Relaxed structures from a DFT study of a Si vacancy near the interface of HfO2/SiO2 on Si(110)

They can include metastable forms and reference structures, such as a clean host or a free molecule. Learned potentials proposed many of the starting structures, and made any amorphous part.

A periodic cell (H4Hf34O130Si121, charge +1, net moment 1 μB), relaxed in r2SCAN:
289
Lattice="10.8885 0 0 0 11.549 0 -0.6497 0.8591 35.8661" pbc="T T T"
Si 6.653 7.928 0.143
Si 2.37 5.826 0.165
Si 7.988 5.972 0.231
Si 2.707 9.64 0.231
Si 6.697 3.971 0.286
Si 1.078 7.896 0.295
Si 7.821 9.991 0.286
O -0.003 0.193 0.36
Si 6.451 0.361 0.445
Si 2.612 2.267 0.379
Si 0.972 3.913 0.442
Si 8.015 2.075 0.579
Si 10.529 0.161 2.024
Si 3.865 5.944 2.066
Si 5.284 7.861 2.104
Si 5.309 4.067 2.213
Si 9.265 5.966 2.236
Si 3.893 9.781 2.239
Si 9.176 9.805 2.241
Si 5.16 0.198 2.338
Si 3.896 2.161 2.314
Si 10.63 7.917 2.255
Si 10.612 4.033 2.392
Si 9.306 2.111 2.47
Si 1.136 0.173 3.922
Si 2.521 5.977 4.082
Si 6.547 7.867 4.118
Si 2.48 9.793 4.128
Si 6.566 0.174 4.221
Si 2.455 2.13 4.158
Si 1.143 4.076 4.238
Si 6.584 4.064 4.193
Si 7.948 5.978 4.178
Si 1.118 7.88 4.161
Si 7.903 9.789 4.199
Si 7.892 2.111 4.298
Si 10.67 0.18 5.928
Si 5.197 7.882 6.044
Si 5.196 0.187 6.113
Si 3.841 2.114 6.076
Si 5.197 4.047 6.086
Si 3.836 5.969 6.064
Si 9.302 5.973 6.105
Si 10.677 7.884 6.108
Si 3.846 9.81 6.072
Si 9.3 9.805 6.093
Si 9.316 2.109 6.158
Si 10.666 4.053 6.166
Si 1.152 11.731 7.873
Si 6.566 0.195 8.028
Si 2.503 2.115 8.009
Si 6.572 4.033 8.007
Si 2.512 5.956 8.039
Si 7.92 5.972 8.002
Si 1.162 7.894 8.025
Si 6.547 7.887 7.973
Si 2.514 9.816 8.017
Si 7.919 9.806 8.02
Si 7.946 2.114 8.08
Si 1.147 4.039 8.095
Si 10.643 11.722 9.763
Si 9.35 5.984 9.871
Si 5.195 7.881 9.908
Si 10.685 7.909 9.934
Si 9.292 9.814 9.934
Si 3.83 2.126 9.968
Si 9.347 2.11 9.986
Si 5.253 4.014 9.96
Si 10.668 4.062 10.033
Si 3.865 5.924 9.997
Si 3.85 9.821 9.988
Si 5.211 11.746 9.95
Si 6.656 7.87 11.739
Si 1.069 11.725 11.67
Si 2.316 2.16 11.807
Si 6.8 4.007 11.769
Si 8.037 5.984 11.775
Si 1.19 7.859 11.839
Si 6.61 11.763 11.835
Si 2.466 9.836 11.93
Si 7.983 9.82 11.908
Si 8.06 2.046 11.959
Si 2.5 5.935 11.96
Si 0.979 4.065 12.094
Si 5.316 4.081 13.497
Si 5.094 0.423 13.596
Si 3.773 2.328 13.573
Si 5.347 8 13.648
Si -0.167 11.715 13.647
Si 4.047 9.904 13.715
Si 4.028 5.999 13.781
Si 9.235 5.993 13.786
Si -0.119 7.78 13.758
Si 9.454 9.691 13.806
Si 9.188 1.894 14.089
Si 10.406 3.991 14.141
O 1.205 11.874 14.609
H 5.818 0.67 14.845
H 8.238 6.213 14.873
O 6.334 8.348 14.914
O 3.227 2.777 15.1
O 5.584 3.929 15.163
O 0.8 7.806 15.155
O 3.468 5.466 15.271
O 8.727 9.345 15.253
O 3.815 9.653 15.339
O 8.217 1.46 15.374
O 0.232 4.23 15.636
Si 4.063 4.017 15.825
Si 7.249 9.225 15.914
O 6.822 10.784 16.112
Si 1.241 11.551 16.186
O 0.407 10.171 16.327
Si 0.88 8.636 16.536
Si 7.607 0.576 16.619
Si 3.413 9.896 16.868
O 2.692 11.351 16.86
O 0.52 1.17 16.978
Si -0.12 4.505 17.185
O 2.367 8.684 17.178
O 7.171 8.463 17.319
O 4.025 3.905 17.415
O 9.415 5.39 17.352
O 6.535 1.422 17.516
O -0.109 8.051 17.643
O 8.796 11.652 17.618
O 10.438 3.172 18.034
O 1.081 5.262 17.97
O 4.499 9.908 18.068
Si 0.502 1.929 18.384
O 7.063 5.881 18.635
Si 8.653 5.753 18.71
O 1.957 2.315 19.002
Si 6.53 1.815 19.098
O 8.988 7.33 19.171
Hf 6.867 7.935 19.166
Si 10.481 8.019 19.211
O 7.318 3.183 19.328
Hf 3.663 3.72 19.345
Hf 9.14 11.152 19.482
O -0.08 1.006 19.62
Si 1.275 5.567 19.576
Si 4.228 9.487 19.634
O 5.022 2.062 19.746
O 4.792 7.915 19.665
O 2.863 5.59 19.82
O 7.724 9.64 19.831
O 0.618 7.015 19.943
O 7.286 0.631 19.958
O 10.388 9.455 19.953
O 9.014 4.988 20.094
O 2.735 9.793 20.124
O 0.603 4.401 20.468
O 5.04 4.774 20.509
Hf 7.02 4.552 20.735
O 5.236 10.159 20.704
O 6.724 6.714 21.009
Hf 1.634 1.467 21.071
O 3.014 2.963 21.139
Hf 4.517 6.641 21.412
O 9.051 11.301 21.53
Hf 6.928 10.761 21.569
O 3.205 12.032 21.767
Hf 10.133 4.676 21.927
Hf 4.621 2.103 21.964
O 3.116 7.969 22.029
O 0.743 11.198 21.996
O 6.424 3.06 22.064
O 9.583 7.436 22.079
Hf 2.519 10 22.137
Hf 10.016 9.428 22.209
O 7.804 9.193 22.522
O 8.114 5.029 22.552
O 5.708 12.019 22.627
O 9.492 2.869 22.67
O 1.056 2.145 22.847
O 3.433 5.583 22.808
Hf 7.768 7.133 22.808
O 0.971 8.788 22.948
O 0.559 5.558 23.004
O 5.634 7.406 23.091
Hf 10.172 0.87 23.246
Hf 1.814 6.995 23.467
O 3.8 2.877 23.723
O 3.85 10.048 23.735
Hf 7.63 2.931 23.75
O 9.773 10.451 23.889
O 8.299 1 23.956
O 6.029 4.713 24.433
Hf 4.058 4.81 24.519
Hf 4.92 8.511 24.596
O 6.367 10.136 24.635
Hf 5.059 11.695 24.584
O 6.107 1.909 24.815
Hf 1.949 2.267 24.753
O 8.377 6.856 24.778
O 3.356 7.162 24.852
O 0.236 1.099 25.031
O 3.211 0.771 25.282
O 2.108 4.257 25.266
O 0.68 6.82 25.394
Hf 8.355 10.562 25.458
O 8.027 3.557 25.638
Hf 7.205 5.485 25.994
O 5.895 7.097 25.989
O 9.916 9.362 26.145
Hf 9.837 7.446 26.173
O 3.922 5.407 26.621
O 4.544 9.262 26.573
O 8.896 12.059 26.556
O 5.388 11.818 26.651
Hf 6.558 2.35 26.763
Hf 1.772 5.658 26.79
O 1.648 2.031 26.905
O 7.446 9.743 27.076
Hf -0.062 12.056 27.097
O 4.492 2.539 27.22
O 8.629 6.162 27.335
Hf 3.318 0.788 27.418
O 6.291 4.296 27.377
Hf 4.459 7.349 27.418
O 1.795 10.833 27.384
O 0.182 4.66 27.591
O 2.451 7.538 27.603
Hf 5.787 10.184 27.886
O -0.115 7.439 28.042
Hf 1.147 9.059 28.282
Hf 4.458 4.193 28.382
O -0.376 1.764 28.527
O 2.512 4.546 28.461
O 6.982 1.723 28.571
Hf 1.103 3.038 28.722
O -0.36 10.553 28.664
O 5.316 8.521 28.919
Hf 9.804 5.655 28.973
O 4.94 6.078 28.986
O 4.389 11.441 29.014
O 2.686 1.81 29.29
O 8.146 11.307 29.733
O 8.324 4.558 29.75
Si 7.418 1.178 30.013
Si 9.613 10.687 30.002
O 1.824 8.996 30.083
O 0.261 4.329 30.158
O 4.779 3.297 30.264
O 9.353 9.183 30.421
Hf 4.197 1.138 30.581
Hf 5.39 7.233 30.584
O 9.78 6.711 30.662
O 8.436 2.152 30.799
O 6.109 0.929 30.922
O 7.269 7.561 30.891
Si 8.244 3.732 31.129
Si 8.818 7.882 31.177
O -0.507 11.492 31.185
O 4.066 8.411 31.414
Si 2.472 8.502 31.49
O 0.523 2.326 31.71
Si 0.119 3.905 31.727
Si 5.252 4.055 31.662
O 4.88 5.599 31.671
O 6.841 3.911 31.914
O 1.857 7.056 31.893
O 9.463 4.108 32.158
O 3.486 11.714 32.153
Si -0.051 0.946 32.351
O 4.43 3.097 32.73
O 1.172 4.676 32.686
O 2.063 9.508 32.692
O 8.889 8.257 32.756
Si 1.33 6.222 33.152
Si 2.462 10.996 33.156
O 1.118 11.858 33.25
O 9.731 1.27 33.47
O -0.141 6.656 33.632
Si 9.56 7.641 34.053
Si 4.341 3.064 34.348
O 2.288 6.434 34.477
O 2.777 3.086 34.832
H 5.081 8.714 34.837
O 2.91 10.856 34.753
O 4.99 1.695 34.929
O 5.063 4.422 34.875
O 8.468 6.802 34.901
Si 9.161 1.142 34.954
O 10.207 8.836 34.95
O 8.246 11.34 34.985
H -0.563 4.609 35.128
O 8.323 2.52 35.155

A periodic cell (H4Hf34O130Si121, charge +2), relaxed in r2SCAN:
289
Lattice="10.8885 0 0 0 11.549 0 -0.6497 0.8591 35.8661" pbc="T T T"
Si 2.42 5.681 0.175
Si 2.725 2.102 0.345
Si 8.091 5.895 0.275
Si 1.152 7.694 0.336
Si 6.705 7.823 0.279
Si 7.9 9.904 0.304
Si 1.093 3.773 0.507
Si 6.963 3.81 0.453
Si 2.551 9.565 0.512
Si 6.564 0.277 0.561
Si 8.31 1.829 0.766
Si 3.94 5.846 2.087
Si 5.34 7.768 2.219
Si 5.389 3.954 2.254
Si 9.344 5.814 2.287
Si 10.756 7.76 2.325
Si 9.149 9.484 2.275
Si 3.982 9.685 2.322
Si 5.209 0.129 2.408
Si 3.928 2.083 2.353
Si 10.735 3.867 2.464
Si 9.728 1.738 2.675
Si 0.909 0.341 4.008
Si 2.612 5.952 4.119
Si 2.378 9.878 4.086
Si 2.493 2.11 4.219
Si 6.683 3.957 4.216
Si 8.026 5.882 4.227
Si 6.629 7.769 4.183
Si 1.196 7.855 4.235
Si 6.638 0.123 4.268
Si 8.052 2.01 4.302
Si 1.224 4.073 4.315
Si 7.974 9.733 4.262
Si 3.821 9.831 6.049
Si 10.684 0.172 6.082
Si 3.89 2.071 6.13
Si 5.275 3.985 6.112
Si 3.921 5.928 6.093
Si 5.208 7.885 6.068
Si 5.247 0.15 6.152
Si 10.723 4.011 6.229
Si 9.358 5.925 6.159
Si 10.727 7.838 6.162
Si 9.362 9.762 6.167
Si 9.337 2.09 6.26
Si 7.94 5.959 8.029
Si 6.555 7.883 8.007
Si 2.559 9.79 8.047
Si 1.208 11.71 7.972
Si 2.555 2.092 8.064
Si 6.596 4.017 8.063
Si 2.573 5.925 8.07
Si 1.217 7.863 8.068
Si 7.949 9.78 8.068
Si 6.599 11.718 8.08
Si 7.958 2.103 8.153
Si 1.2 4.016 8.15
Si 10.67 11.703 9.824
Si 9.374 5.976 9.902
Si 3.87 2.113 10.024
Si 9.379 2.096 10.038
Si 5.28 4.007 10.011
Si 3.895 5.912 10.042
Si -0.162 7.888 9.97
Si 5.223 7.867 9.95
Si 3.884 9.806 10.027
Si 9.328 9.791 9.978
Si 5.244 11.727 9.998
Si 10.7 4.051 10.071
Si 1.092 11.716 11.725
Si 2.332 2.153 11.839
Si 6.832 4.005 11.81
Si 8.069 5.982 11.81
Si 6.684 7.865 11.774
Si 1.215 7.852 11.882
Si 6.644 11.755 11.881
Si 8.091 2.042 12.003
Si 2.522 5.926 11.998
Si 2.493 9.827 11.966
Si 8.018 9.809 11.951
Si 0.998 4.063 12.136
Si 5.343 4.081 13.531
Si 5.116 0.43 13.627
Si 3.788 2.335 13.601
Si 5.372 7.997 13.68
Si -0.145 11.719 13.695
Si 4.047 6.002 13.814
Si 9.257 5.994 13.823
Si -0.09 7.775 13.804
Si 4.074 9.909 13.756
Si 9.485 9.69 13.854
Si 9.204 1.898 14.133
Si 10.426 3.992 14.177
O 1.231 11.891 14.64
H 5.815 0.721 14.882
H 8.25 6.21 14.9
O 6.371 8.345 14.928
O 3.244 2.781 15.122
O 5.601 3.932 15.193
O 0.838 7.8 15.188
O 3.485 5.466 15.294
O 8.753 9.345 15.292
O 8.214 1.479 15.397
O 3.85 9.658 15.374
O 0.254 4.243 15.66
Si 4.078 4.019 15.858
Si 7.265 9.235 15.939
O 6.83 10.795 16.097
Si 1.261 11.559 16.218
O 0.437 10.17 16.334
Si 7.6 0.585 16.638
Si 0.91 8.639 16.569
Si 3.438 9.911 16.904
O 2.715 11.364 16.882
O 0.52 1.169 17.001
Si -0.119 4.52 17.208
O 2.396 8.695 17.208
O 7.17 8.485 17.343
O 4.033 3.909 17.44
O 9.413 5.404 17.354
O 6.519 1.422 17.529
O 8.79 11.655 17.626
O -0.089 8.06 17.665
O 10.432 3.181 18.038
O 1.078 5.28 17.991
O 4.523 9.934 18.1
Si 0.494 1.941 18.402
O 7.055 5.9 18.64
Si 8.646 5.773 18.711
O 1.949 2.327 19.017
Si 6.512 1.823 19.113
O 8.984 7.348 19.17
Hf 6.855 7.95 19.191
Si 10.478 8.031 19.231
O 7.305 3.191 19.331
Hf 3.657 3.737 19.373
Hf 9.128 11.162 19.497
O -0.095 1.022 19.635
Si 1.269 5.581 19.599
O 4.779 7.926 19.674
Si 4.227 9.501 19.662
O 5.008 2.074 19.764
O 2.855 5.608 19.84
O 7.718 9.647 19.864
O 7.268 0.636 19.969
O 0.608 7.026 19.969
O 10.383 9.473 19.962
O 9.007 5.003 20.091
O 2.733 9.824 20.134
O 0.594 4.408 20.477
O 5.033 4.796 20.52
Hf 7.011 4.566 20.733
O 5.231 10.153 20.745
O 6.712 6.738 21.016
Hf 1.627 1.481 21.082
O 3.006 2.981 21.156
Hf 4.506 6.662 21.43
O 9.044 11.323 21.532
Hf 6.92 10.783 21.597
O 3.196 12.052 21.794
Hf 10.117 4.695 21.929
Hf 4.607 2.123 21.993
O 3.105 7.989 22.028
O 0.738 11.223 21.994
O 6.414 3.071 22.061
O 9.566 7.461 22.073
Hf 10.012 9.452 22.214
Hf 2.511 10.021 22.152
O 8.095 5.047 22.545
O 7.81 9.228 22.57
O 5.682 12.028 22.639
O 9.474 2.893 22.674
O 1.042 2.174 22.849
O 3.419 5.6 22.814
Hf 7.754 7.158 22.806
O 0.96 8.808 22.948
O 0.539 5.577 23.007
O 5.621 7.439 23.112
Hf 10.16 0.9 23.234
Hf 1.801 7.011 23.46
O 3.773 2.908 23.741
Hf 7.613 2.945 23.741
O 3.817 10.048 23.771
O 8.268 1.01 23.928
O 9.788 10.504 23.876
O 6.006 4.736 24.431
Hf 4.036 4.855 24.542
Hf 4.9 8.52 24.638
O 6.328 10.148 24.63
Hf 5.026 11.702 24.595
O 6.068 1.924 24.79
Hf 1.942 2.303 24.755
O 8.367 6.832 24.757
O 3.341 7.159 24.857
O 0.211 1.134 25.026
O 3.179 0.769 25.287
O 2.106 4.292 25.295
O 0.703 6.857 25.375
Hf 8.313 10.576 25.398
O 7.99 3.564 25.641
Hf 7.188 5.504 25.984
O 5.883 7.116 26.013
O 9.831 9.334 26.028
Hf 9.832 7.443 26.124
O 8.853 12.056 26.533
O 4.566 9.282 26.645
Hf 6.489 2.396 26.727
O 3.909 5.469 26.663
O 5.379 11.842 26.674
Hf 1.781 5.732 26.8
O 1.629 2.038 26.881
O 7.425 9.741 27.027
Hf -0.099 12.047 27.049
O 4.414 2.586 27.164
O 8.616 6.201 27.316
Hf 3.304 0.801 27.417
O 6.232 4.342 27.352
O 0.17 4.691 27.538
Hf 4.503 7.385 27.493
O 1.746 10.847 27.454
O 2.487 7.602 27.688
Hf 5.848 10.221 27.949
O -0.078 7.453 27.994
Hf 4.419 4.204 28.386
Hf 1.154 9.075 28.352
O -0.397 1.744 28.487
O 2.48 4.575 28.461
O 10.334 10.413 28.489
O 6.761 1.892 28.6
Hf 1.062 3.058 28.642
Hf 9.809 5.698 28.919
O 5.436 8.521 28.989
O 4.342 11.464 29.041
O 4.924 6.072 29.055
O 2.645 1.842 29.263
O 7.844 11.318 29.442
O 8.327 4.586 29.654
Si 9.295 10.605 29.717
Si 7.257 1.22 29.955
O 0.238 4.356 30.101
O 1.709 9.078 30.223
O 4.657 3.308 30.307
O 8.882 9.179 30.27
Hf 4.101 1.177 30.587
O 9.771 6.794 30.591
O 8.367 2.156 30.666
Hf 5.359 7.205 30.664
O 10.076 11.491 30.812
O 6.025 0.951 30.96
Si 8.209 3.746 31.013
O 7.216 7.374 31.191
Si 8.746 7.869 31.184
O 4.013 8.415 31.416
O 0.361 2.286 31.588
Si 0.063 3.893 31.647
Si 2.431 8.533 31.581
Si 5.216 4.058 31.675
O 4.776 5.583 31.745
O 6.818 3.964 31.79
Si -0.403 0.91 31.997
O 1.801 7.09 31.973
O 9.409 4.11 32.073
O 3.218 11.896 32.189
O 1.139 4.616 32.626
O 9.097 8.338 32.709
O 4.574 3.051 32.812
O 2.164 9.519 32.869
O 0.672 11.656 32.887
O 9.251 1.173 33.009
Si 2.152 11.109 33.08
Si 1.316 6.142 33.165
O -0.151 6.544 33.703
Si 9.611 7.631 34.036
Si 4.586 3.014 34.423
O 2.303 6.301 34.476
Si 9.047 1.019 34.578
O 8.43 6.864 34.84
O 2.251 11.364 34.794
O 3.061 3.226 34.927
O 5.512 4.242 34.941
O 8.217 11.206 34.909
O 5.135 1.599 35.029
H 5.151 8.674 34.952
O -0.604 8.762 35.005
O 8.353 2.358 35.16
H -0.505 4.486 35.236
O -0.41 0.924 35.337
Si 1.107 0.86 35.817

A periodic cell (H4Hf34O130Si121, charge +3, net moment 1 μB), relaxed in r2SCAN:
289
Lattice="10.8885 0 0 0 11.549 0 -0.6497 0.8591 35.8661" pbc="T T T"
Si 2.562 2.094 0.161
Si 2.338 5.772 0.161
Si 6.591 7.78 0.225
Si 2.701 9.64 0.153
Si 7.718 9.887 0.247
Si 8.03 5.887 0.334
Si 1.129 7.831 0.269
Si 1.001 3.841 0.419
Si 6.436 0.297 0.525
Si 6.862 3.829 0.459
Si 8.196 1.834 0.745
Si 3.832 5.873 2.072
Si 3.754 2.073 2.234
Si 5.241 3.951 2.211
Si 5.202 7.81 2.162
Si 8.997 9.462 2.217
Si 3.806 9.735 2.221
Si 9.277 5.877 2.314
Si 10.705 7.837 2.258
Si 5.073 0.145 2.364
Si 10.667 3.915 2.407
Si 9.637 1.789 2.643
Si 0.785 0.386 3.974
Si 2.267 9.919 4.032
Si 2.509 5.988 4.095
Si 6.506 7.81 4.126
Si 6.526 0.165 4.213
Si 2.391 2.136 4.158
Si 6.566 3.98 4.165
Si 7.909 5.92 4.209
Si 1.095 7.897 4.203
Si 7.864 9.771 4.222
Si 7.95 2.047 4.268
Si 1.131 4.102 4.277
Si 5.108 7.924 6.031
Si 3.717 9.873 5.998
Si 5.155 0.183 6.114
Si 10.578 0.203 6.053
Si 3.794 2.102 6.076
Si 5.181 4.015 6.076
Si 3.827 5.961 6.062
Si 9.251 5.952 6.136
Si 10.623 7.866 6.125
Si 9.259 9.791 6.126
Si 9.236 2.122 6.227
Si 10.624 4.04 6.191
Si 1.11 0.192 7.935
Si 6.51 0.195 8.045
Si 2.465 2.118 8.021
Si 6.507 4.042 8.029
Si 2.483 5.954 8.039
Si 7.851 5.982 8.015
Si 1.125 7.892 8.027
Si 6.467 7.909 7.97
Si 2.466 9.82 8.007
Si 7.859 9.804 8.035
Si 7.87 2.127 8.127
Si 1.108 4.044 8.112
Si 10.588 11.721 9.801
Si 9.294 6.002 9.884
Si 5.144 7.886 9.92
Si 10.651 7.908 9.94
Si 9.243 9.814 9.945
Si 3.787 2.132 9.985
Si 9.291 2.126 10.018
Si 5.196 4.026 9.979
Si 3.81 5.937 10.011
Si 3.8 9.826 9.986
Si 5.163 11.745 9.966
Si 10.625 4.068 10.05
Si 6.611 7.891 11.744
Si 1.014 11.727 11.698
Si 2.263 2.156 11.81
Si 6.753 4.039 11.774
Si 8.007 6.002 11.803
Si 1.135 7.871 11.858
Si 2.431 9.83 11.94
Si 7.955 9.826 11.931
Si 6.568 11.777 11.851
Si 8.016 2.059 11.994
Si 2.447 5.928 11.974
Si 0.921 4.073 12.12
Si 5.279 4.072 13.505
Si 5.066 0.432 13.617
Si 3.705 2.339 13.585
Si 5.326 7.989 13.668
Si 4 9.919 13.745
Si -0.198 11.732 13.678
Si 3.95 6.02 13.803
Si 9.191 6.003 13.82
Si -0.148 7.779 13.793
Si 9.422 9.704 13.838
Si 9.137 1.91 14.12
Si 10.375 3.998 14.174
O 1.174 0.371 14.619
H 5.742 0.756 14.879
H 8.189 6.207 14.903
O 6.316 8.357 14.909
O 3.191 2.782 15.11
O 5.539 3.959 15.159
O 0.786 7.804 15.167
O 3.412 5.46 15.272
O 8.702 9.337 15.271
O 8.173 1.469 15.388
O 3.808 9.63 15.354
O 0.218 4.246 15.643
Si 4.023 4.021 15.85
Si 7.219 9.233 15.936
O 6.79 10.797 16.079
Si 1.225 11.565 16.196
O 0.402 10.175 16.291
Si 7.576 0.571 16.641
Si 0.863 8.645 16.551
O 2.69 11.361 16.833
Si 3.399 9.902 16.89
O 0.5 1.167 17
Si -0.13 4.521 17.203
O 2.349 8.695 17.19
O 7.132 8.474 17.33
O 4.001 3.909 17.426
O 9.404 5.403 17.352
O 6.506 1.417 17.529
O -0.136 8.079 17.65
O 8.771 11.632 17.614
O 10.432 3.181 18.033
O 1.075 5.285 17.967
O 4.485 9.928 18.08
Si 0.49 1.939 18.404
O 7.053 5.895 18.632
Si 8.641 5.763 18.716
O 1.949 2.316 19.011
Si 6.515 1.822 19.114
O 8.979 7.339 19.178
Hf 6.857 7.939 19.195
Si 10.467 8.035 19.226
O 7.304 3.191 19.326
Hf 3.653 3.733 19.376
Hf 9.125 11.161 19.498
O -0.101 1.018 19.633
Si 1.272 5.587 19.578
O 4.786 7.934 19.673
Si 4.222 9.506 19.654
O 5.01 2.07 19.759
O 2.859 5.606 19.818
O 7.714 9.648 19.843
O 0.618 7.036 19.94
O 7.277 0.639 19.967
O 10.379 9.473 19.962
O 9.007 4.989 20.093
O 2.728 9.815 20.135
O 0.599 4.416 20.458
O 5.036 4.782 20.518
Hf 7.017 4.553 20.745
O 5.23 10.176 20.721
O 6.723 6.723 21.012
Hf 1.629 1.465 21.083
O 3.005 2.971 21.148
Hf 4.517 6.655 21.423
O 9.043 11.309 21.541
Hf 6.926 10.771 21.592
O 3.203 12.043 21.792
Hf 10.132 4.668 21.929
Hf 4.619 2.114 21.975
O 3.121 7.984 22.036
O 0.738 11.21 22.009
O 6.425 3.068 22.077
O 9.583 7.457 22.082
Hf 10.016 9.444 22.227
Hf 2.518 10.01 22.155
O 8.12 5.04 22.549
O 7.796 9.202 22.539
O 5.712 12.038 22.646
O 9.482 2.871 22.685
O 1.049 2.168 22.844
O 3.432 5.588 22.797
Hf 7.774 7.138 22.815
O 0.553 5.563 23
O 0.972 8.797 22.957
O 5.637 7.403 23.102
Hf 10.169 0.883 23.266
Hf 1.813 6.996 23.463
O 3.814 2.9 23.724
Hf 7.626 2.935 23.772
O 3.852 10.054 23.752
O 9.772 10.464 23.908
O 8.295 1.004 23.976
O 6.049 4.717 24.449
Hf 4.076 4.841 24.517
Hf 4.926 8.517 24.604
Hf 5.053 11.706 24.593
Hf 1.955 2.298 24.739
O 6.367 10.147 24.662
O 8.386 6.847 24.781
O 3.371 7.141 24.847
O 6.117 1.913 24.862
O 0.246 1.126 25.04
O 3.211 0.807 25.278
O 2.136 4.286 25.262
O 0.699 6.84 25.383
Hf 8.352 10.579 25.484
O 8.041 3.561 25.659
Hf 7.216 5.487 26.011
O 5.918 7.114 26.006
Hf 9.846 7.444 26.156
O 9.897 9.359 26.157
O 3.963 5.42 26.634
O 4.547 9.266 26.575
O 8.921 12.079 26.563
O 5.338 11.826 26.66
Hf 6.587 2.351 26.799
Hf 1.805 5.688 26.776
O 1.664 2.073 26.894
O 7.44 9.822 27.139
Hf -0.047 12.077 27.102
O 4.53 2.559 27.274
O 8.647 6.182 27.338
Hf 3.325 0.832 27.416
O 6.334 4.297 27.423
Hf 4.486 7.368 27.434
O 1.804 10.87 27.362
O 0.204 4.686 27.578
O 2.477 7.552 27.566
Hf 5.752 10.226 27.897
O -0.09 7.449 28.028
Hf 1.177 9.071 28.215
Hf 4.48 4.241 28.394
O 2.532 4.605 28.47
O 7.032 1.572 28.561
O -0.326 1.759 28.563
Hf 1.127 3.081 28.679
O -0.341 10.525 28.661
Hf 9.832 5.69 28.954
O 4.978 6.123 29.025
O 5.244 8.581 28.954
O 4.375 11.49 29.041
O 2.712 1.887 29.299
O 8.366 4.574 29.713
O 8.302 11.32 29.944
Si 7.477 1.157 30.047
O 1.874 8.998 30.002
Si 9.772 10.688 30.071
O 0.293 4.312 30.169
O 4.823 3.351 30.287
Hf 4.225 1.223 30.571
Hf 5.391 7.325 30.611
O 9.748 6.724 30.66
O 9.565 9.232 30.657
O 8.468 2.2 30.781
O 7.279 7.737 30.81
O 6.137 0.942 30.932
Si 8.293 3.778 31.103
O -0.149 11.5 31.145
Si 8.831 7.916 31.206
O 4.041 8.487 31.491
Si 2.444 8.586 31.454
Si 0.161 3.961 31.745
Si 5.322 4.123 31.67
O 4.929 5.664 31.701
O 0.588 2.384 31.903
O 6.91 3.997 31.9
O 1.812 7.173 31.929
O 9.501 4.139 32.159
O 3.358 11.914 32.175
Si -0.053 0.989 32.335
O 1.903 9.696 32.531
O 1.223 4.744 32.675
O 4.58 3.129 32.763
O 8.787 8.144 32.821
O 9.479 1.092 33.177
Si 1.346 6.28 33.167
Si 2.499 11.028 33.168
O 1.085 12.001 33.581
O -0.134 6.649 33.682
Si 9.544 7.604 34.099
Si 4.524 3.083 34.374
O 2.312 6.469 34.486
Si 8.935 0.977 34.676
O 3.054 10.666 34.662
O 2.986 3.294 34.833
O 8.019 11.199 34.838
O 5.443 4.303 34.92
H 5.071 8.577 34.88
O 5.039 1.661 34.993
O 8.502 6.764 35.011
O 10.198 8.828 34.97
O 8.23 2.357 35.124
H 10.242 4.595 35.188
Si 0.929 0.853 35.385
O 10.226 12.347 35.662
